Relaxed structures from a DFT study of SiH2Cl2 adsorbed on bare β-Si3N4(10-10)

They can include metastable forms and reference structures, such as a clean host or a free molecule. Learned potentials proposed many of the starting structures, and made any amorphous part.

A slab (Cl2H14N48Si37), relaxed in r2SCAN+rVV10 with the first 48 atoms held:
101
Lattice="11.5584 0 0 -1.5723 11.451 0 0 0 27" pbc="T T F"
H 10.957 0.417 5
H 8.768 2.325 5
H 6.58 4.234 5
H 4.391 6.143 5
H 2.203 8.051 5
H 0.014 9.96 5
H 4.838 0.961 6.159
H 2.649 2.869 6.159
H 0.461 4.778 6.159
H 9.831 6.686 6.159
H 7.642 8.595 6.159
H 5.454 10.504 6.159
Si 10.872 0.317 6.477
Si 8.683 2.225 6.477
Si 6.495 4.134 6.477
Si 4.306 6.042 6.477
Si 2.118 7.951 6.477
Si -0.071 9.859 6.477
N 5.232 0.477 6.955
N 9.247 0.663 6.975
N 3.044 2.386 6.955
N 7.058 2.571 6.975
N 0.855 4.294 6.955
N 4.87 4.48 6.975
N 10.225 6.203 6.955
N 2.681 6.388 6.975
N 8.037 8.111 6.955
N 0.493 8.297 6.975
N 5.848 10.02 6.955
N 9.863 10.205 6.975
N 0.355 1.511 7.179
N 9.725 3.42 7.179
N 7.536 5.328 7.179
N 5.348 7.237 7.179
N 3.159 9.145 7.179
N 0.971 11.054 7.179
Si 1.998 1.187 7.629
Si -0.191 3.095 7.629
Si 9.18 5.003 7.629
Si 6.991 6.912 7.629
Si 4.803 8.82 7.629
Si 2.614 10.729 7.629
Si 6.138 1.516 7.997
Si 3.95 3.425 7.997
Si 1.761 5.333 7.997
Si -0.427 7.242 7.997
Si 8.943 9.15 7.997
Si 6.754 11.059 7.997
N 7.224 0.554 8.944
N 5.08 2.527 8.914
N 2.909 4.446 8.928
N 0.703 6.347 8.925
N 10.072 8.238 8.927
N 7.877 10.151 8.932
N -0.032 3.234 9.335
N 2.076 1.24 9.384
N 7.106 7.032 9.363
N 4.902 8.912 9.376
N 2.734 10.843 9.366
N 9.127 4.921 9.454
Si 6.204 8.176 10.338
Si 3.972 10.071 10.278
Si 3.384 0.561 10.351
Si 1.135 2.422 10.351
Si 10.587 4.257 10.391
Si 8.334 6.277 10.384
Si 7.423 0.751 10.659
Si 5.176 2.581 10.668
Si 2.927 4.448 10.687
Si 0.737 6.375 10.684
Si 10.117 8.305 10.688
Si 7.944 10.256 10.697
N 6.924 2.404 10.932
Si 8.057 3.645 10.854
N 9.667 9.977 11.041
N 9.056 0.447 11.096
N 4.652 4.227 11.072
N 2.468 6.145 11.058
N 0.287 8.057 11.065
Si -0.833 11.228 11.136
Si 3.547 7.358 11.178
Si 1.344 9.281 11.236
N 0.131 1.29 11.299
N 9.575 3.146 11.306
N 7.337 5.111 11.319
Si 5.728 5.434 11.255
N 5.168 7.006 11.303
N 2.984 8.935 11.295
N 0.793 10.838 11.311
N 4.294 1.422 11.368
N 2 3.331 11.378
N -0.223 5.291 11.378
N 9.156 7.22 11.393
N 6.939 9.167 11.389
N 4.847 11.011 11.379
Si 10.077 1.603 11.826
Si 5.111 10.435 13.01
H 4.982 8.981 13.163
H 6.331 11.022 13.57
Cl 10.037 1.472 13.858
Cl 3.536 11.13 14.167

A slab (Cl2H14N48Si37), relaxed in r2SCAN+rVV10 with the first 48 atoms held:
101
Lattice="11.5584 0 0 -1.5723 11.451 0 0 0 27" pbc="T T F"
H 10.957 0.417 5
H 8.768 2.325 5
H 6.58 4.234 5
H 4.391 6.143 5
H 2.203 8.051 5
H 0.014 9.96 5
H 4.838 0.961 6.159
H 2.649 2.869 6.159
H 0.461 4.778 6.159
H 9.831 6.686 6.159
H 7.642 8.595 6.159
H 5.454 10.504 6.159
Si 10.872 0.317 6.477
Si 8.683 2.225 6.477
Si 6.495 4.134 6.477
Si 4.306 6.042 6.477
Si 2.118 7.951 6.477
Si -0.071 9.859 6.477
N 5.232 0.477 6.955
N 9.247 0.663 6.975
N 3.044 2.386 6.955
N 7.058 2.571 6.975
N 0.855 4.294 6.955
N 4.87 4.48 6.975
N 10.225 6.203 6.955
N 2.681 6.388 6.975
N 8.037 8.111 6.955
N 0.493 8.297 6.975
N 5.848 10.02 6.955
N 9.863 10.205 6.975
N 0.355 1.511 7.179
N 9.725 3.42 7.179
N 7.536 5.328 7.179
N 5.348 7.237 7.179
N 3.159 9.145 7.179
N 0.971 11.054 7.179
Si 1.998 1.187 7.629
Si -0.191 3.095 7.629
Si 9.18 5.003 7.629
Si 6.991 6.912 7.629
Si 4.803 8.82 7.629
Si 2.614 10.729 7.629
Si 6.138 1.516 7.997
Si 3.95 3.425 7.997
Si 1.761 5.333 7.997
Si -0.427 7.242 7.997
Si 8.943 9.15 7.997
Si 6.754 11.059 7.997
N 7.274 0.603 8.906
N 5.067 2.518 8.906
N 2.903 4.428 8.905
N 0.685 6.332 8.913
N 10.077 8.237 8.907
N 7.868 10.151 8.908
N -0.003 3.279 9.336
N 7.142 7.058 9.36
N 2.761 10.876 9.36
N 1.972 1.139 9.466
N 9.158 4.958 9.46
N 4.772 8.765 9.471
Si 3.455 0.56 10.395
Si 1.17 2.52 10.389
Si 10.643 4.352 10.364
Si 8.38 6.348 10.395
Si 6.27 8.193 10.396
Si 3.999 10.171 10.397
Si 3.002 4.563 10.65
Si 7.403 0.749 10.659
Si 5.218 2.634 10.654
Si 0.831 6.456 10.657
Si 10.178 8.389 10.655
Si 8.012 10.295 10.661
Si 8.094 3.715 10.811
Si 3.7 7.541 10.825
Si -0.693 11.37 10.832
N 6.977 2.467 10.874
N 2.589 6.281 10.884
N 9.771 10.102 10.881
N 4.717 4.298 11.021
N 0.338 8.115 11.026
N 9.102 0.491 11.053
N 0.196 1.37 11.341
N 9.634 3.237 11.314
N 7.402 5.172 11.348
Si 5.784 5.502 11.291
Si 1.398 9.327 11.293
N 0.851 10.881 11.349
N 4.258 1.551 11.38
N 2.044 3.467 11.369
N -0.128 5.352 11.377
N 5.237 7.059 11.352
N 9.254 7.273 11.383
N 3.016 8.997 11.355
N 7.078 9.177 11.377
N 4.867 11.107 11.374
Si 10.123 1.655 11.637
H 0.526 3.579 13.067
H 9.758 4.702 13.621
Cl 9.979 1.775 13.892
Si 10.911 3.849 13.905
Cl -0.118 4.079 15.855

A slab (Cl2H14N48Si37), relaxed in r2SCAN+rVV10 with the first 48 atoms held:
101
Lattice="11.5584 0 0 -1.5723 11.451 0 0 0 27" pbc="T T F"
H 10.957 0.417 5
H 8.768 2.325 5
H 6.58 4.234 5
H 4.391 6.143 5
H 2.203 8.051 5
H 0.014 9.96 5
H 4.838 0.961 6.159
H 2.649 2.869 6.159
H 0.461 4.778 6.159
H 9.831 6.686 6.159
H 7.642 8.595 6.159
H 5.454 10.504 6.159
Si 10.872 0.317 6.477
Si 8.683 2.225 6.477
Si 6.495 4.134 6.477
Si 4.306 6.042 6.477
Si 2.118 7.951 6.477
Si -0.071 9.859 6.477
N 5.232 0.477 6.955
N 9.247 0.663 6.975
N 3.044 2.386 6.955
N 7.058 2.571 6.975
N 0.855 4.294 6.955
N 4.87 4.48 6.975
N 10.225 6.203 6.955
N 2.681 6.388 6.975
N 8.037 8.111 6.955
N 0.493 8.297 6.975
N 5.848 10.02 6.955
N 9.863 10.205 6.975
N 0.355 1.511 7.179
N 9.725 3.42 7.179
N 7.536 5.328 7.179
N 5.348 7.237 7.179
N 3.159 9.145 7.179
N 0.971 11.054 7.179
Si 1.998 1.187 7.629
Si -0.191 3.095 7.629
Si 9.18 5.003 7.629
Si 6.991 6.912 7.629
Si 4.803 8.82 7.629
Si 2.614 10.729 7.629
Si 6.138 1.516 7.997
Si 3.95 3.425 7.997
Si 1.761 5.333 7.997
Si -0.427 7.242 7.997
Si 8.943 9.15 7.997
Si 6.754 11.059 7.997
N 7.275 0.604 8.906
N 5.065 2.516 8.906
N 2.899 4.423 8.906
N 0.689 6.337 8.908
N 10.078 8.239 8.904
N 7.869 10.152 8.908
N -0.014 3.272 9.343
N 7.143 7.059 9.36
N 2.765 10.877 9.36
N 1.974 1.135 9.466
N 9.153 4.951 9.467
N 4.775 8.767 9.47
Si 3.464 0.559 10.396
Si 1.182 2.532 10.382
Si 10.645 4.357 10.389
Si 8.38 6.349 10.397
Si 6.271 8.192 10.397
Si 4.002 10.169 10.398
Si 7.394 0.752 10.655
Si 5.217 2.639 10.654
Si 3.002 4.564 10.652
Si 0.832 6.453 10.655
Si 10.184 8.39 10.651
Si 8.016 10.287 10.658
Si 8.09 3.722 10.814
Si 3.701 7.541 10.827
Si -0.679 11.369 10.813
N 6.975 2.47 10.872
N 2.592 6.283 10.878
N 9.777 10.107 10.872
N 9.099 0.489 11.043
N 4.718 4.301 11.019
N 0.341 8.118 11.018
N 0.209 1.372 11.333
N 9.62 3.241 11.339
Si 5.782 5.505 11.295
Si 1.401 9.326 11.294
N 0.857 10.883 11.349
N 4.265 1.55 11.382
N 2.057 3.46 11.376
N 7.399 5.177 11.352
N -0.11 5.35 11.381
N 5.238 7.063 11.355
N 9.252 7.282 11.378
N 3.019 8.998 11.357
N 7.077 9.179 11.379
N 4.869 11.106 11.376
Si 10.134 1.665 11.546
H 10.13 1.61 13.288
H 0.278 3.427 13.295
Si 11.212 2.391 14.129
Cl 0.888 0.929 14.755
Cl 10.065 3.117 15.622

A slab (Cl2H14N48Si37), relaxed in r2SCAN+rVV10 with the first 48 atoms held:
101
Lattice="11.5584 0 0 -1.5723 11.451 0 0 0 27" pbc="T T F"
H 10.957 0.417 5
H 8.768 2.325 5
H 6.58 4.234 5
H 4.391 6.143 5
H 2.203 8.051 5
H 0.014 9.96 5
H 4.838 0.961 6.159
H 2.649 2.869 6.159
H 0.461 4.778 6.159
H 9.831 6.686 6.159
H 7.642 8.595 6.159
H 5.454 10.504 6.159
Si 10.872 0.317 6.477
Si 8.683 2.225 6.477
Si 6.495 4.134 6.477
Si 4.306 6.042 6.477
Si 2.118 7.951 6.477
Si -0.071 9.859 6.477
N 5.232 0.477 6.955
N 9.247 0.663 6.975
N 3.044 2.386 6.955
N 7.058 2.571 6.975
N 0.855 4.294 6.955
N 4.87 4.48 6.975
N 10.225 6.203 6.955
N 2.681 6.388 6.975
N 8.037 8.111 6.955
N 0.493 8.297 6.975
N 5.848 10.02 6.955
N 9.863 10.205 6.975
N 0.355 1.511 7.179
N 9.725 3.42 7.179
N 7.536 5.328 7.179
N 5.348 7.237 7.179
N 3.159 9.145 7.179
N 0.971 11.054 7.179
Si 1.998 1.187 7.629
Si -0.191 3.095 7.629
Si 9.18 5.003 7.629
Si 6.991 6.912 7.629
Si 4.803 8.82 7.629
Si 2.614 10.729 7.629
Si 6.138 1.516 7.997
Si 3.95 3.425 7.997
Si 1.761 5.333 7.997
Si -0.427 7.242 7.997
Si 8.943 9.15 7.997
Si 6.754 11.059 7.997
N 7.246 0.575 8.93
N 5.073 2.527 8.903
N 2.899 4.432 8.92
N 0.688 6.327 8.918
N 10.068 8.228 8.903
N 7.882 10.159 8.909
N 2.793 10.894 9.345
N -0.042 3.227 9.358
N 7.105 7.044 9.37
N 4.901 8.92 9.389
N 1.991 1.135 9.458
N 9.129 4.929 9.476
Si 3.942 10.06 10.3
Si 3.436 0.499 10.408
Si 1.186 2.484 10.384
Si 10.638 4.348 10.395
Si 8.364 6.356 10.403
Si 6.219 8.213 10.354
Si 7.407 0.787 10.631
Si 5.199 2.629 10.644
Si 2.97 4.521 10.677
Si 0.777 6.476 10.683
Si 10.223 8.372 10.659
Si 8.016 10.241 10.656
Si 8.08 3.731 10.808
N 6.966 2.466 10.863
N 9.758 10.072 10.903
Si -0.673 11.302 10.884
N 9.076 0.46 11.023
N 4.7 4.285 11.029
N 2.517 6.207 11.017
N 0.361 8.135 11.013
Si 3.576 7.442 11.192
N 0.195 1.325 11.343
Si 10.144 1.663 11.324
N 9.602 3.218 11.345
Si 5.767 5.498 11.26
N 5.198 7.06 11.346
N 0.866 10.841 11.348
N 4.321 1.474 11.358
N 2.065 3.387 11.386
N 7.381 5.175 11.354
N -0.15 5.346 11.385
N 9.228 7.299 11.368
N 3.014 8.997 11.38
N 7.007 9.191 11.375
N 4.841 11.068 11.358
Si 1.328 9.262 11.82
Si 4.672 10.892 13.079
H 3.295 11.156 13.518
H 5.159 9.585 13.552
Cl 1.205 9.01 13.841
Cl 7.434 0.898 13.945

A slab (Cl2H14N48Si37), relaxed in r2SCAN+rVV10 with the first 48 atoms held:
101
Lattice="11.5584 0 0 -1.5723 11.451 0 0 0 27" pbc="T T F"
H 10.957 0.417 5
H 8.768 2.325 5
H 6.58 4.234 5
H 4.391 6.143 5
H 2.203 8.051 5
H 0.014 9.96 5
H 4.838 0.961 6.159
H 2.649 2.869 6.159
H 0.461 4.778 6.159
H 9.831 6.686 6.159
H 7.642 8.595 6.159
H 5.454 10.504 6.159
Si 10.872 0.317 6.477
Si 8.683 2.225 6.477
Si 6.495 4.134 6.477
Si 4.306 6.042 6.477
Si 2.118 7.951 6.477
Si -0.071 9.859 6.477
N 5.232 0.477 6.955
N 9.247 0.663 6.975
N 3.044 2.386 6.955
N 7.058 2.571 6.975
N 0.855 4.294 6.955
N 4.87 4.48 6.975
N 10.225 6.203 6.955
N 2.681 6.388 6.975
N 8.037 8.111 6.955
N 0.493 8.297 6.975
N 5.848 10.02 6.955
N 9.863 10.205 6.975
N 0.355 1.511 7.179
N 9.725 3.42 7.179
N 7.536 5.328 7.179
N 5.348 7.237 7.179
N 3.159 9.145 7.179
N 0.971 11.054 7.179
Si 1.998 1.187 7.629
Si -0.191 3.095 7.629
Si 9.18 5.003 7.629
Si 6.991 6.912 7.629
Si 4.803 8.82 7.629
Si 2.614 10.729 7.629
Si 6.138 1.516 7.997
Si 3.95 3.425 7.997
Si 1.761 5.333 7.997
Si -0.427 7.242 7.997
Si 8.943 9.15 7.997
Si 6.754 11.059 7.997
N 7.284 0.621 8.924
N 5.092 2.537 8.928
N 2.899 4.432 8.914
N 0.65 6.285 8.945
N 10.072 8.24 8.932
N 7.87 10.147 8.928
N 2.758 10.881 9.336
N 2.066 1.249 9.385
N -0.065 3.21 9.366
N 9.281 5.091 9.376
N 7.119 7.019 9.363
N 4.751 8.739 9.453
Si 10.556 4.331 10.279
Si 8.373 6.284 10.337
Si 3.363 0.479 10.351
Si 1.213 2.455 10.352
Si 6.201 8.138 10.383
Si 3.895 10.092 10.392
Si 7.313 0.644 10.681
Si 5.105 2.549 10.688
Si 2.949 4.523 10.668
Si 0.83 6.503 10.659
Si 10.176 8.311 10.697
Si 7.946 10.196 10.691
N 2.536 6.229 10.932
Si 3.624 7.51 10.857
N 9.667 9.978 11.04
N 9.042 0.422 11.066
N 6.85 2.325 11.059
N 4.653 4.226 11.072
N 0.308 8.078 11.097
Si -0.783 11.186 11.132
Si 10.123 1.625 11.241
Si 7.919 3.547 11.177
N 0.182 1.291 11.311
N 9.559 3.202 11.296
N 7.349 5.104 11.304
Si 5.715 5.446 11.255
N 5.176 6.995 11.318
N 2.926 8.945 11.31
N 0.798 10.788 11.299
N 4.141 1.462 11.38
N 1.937 3.477 11.369
N -0.199 5.333 11.379
N 9.25 7.153 11.387
N 7.02 9.081 11.395
N 4.816 10.981 11.375
Si 1.328 9.235 11.828
Si 10.753 5.517 13.011
H 9.331 5.191 13.167
H -0.386 6.805 13.569
Cl 1.207 9.172 13.86
Cl 0.1 4.054 14.169
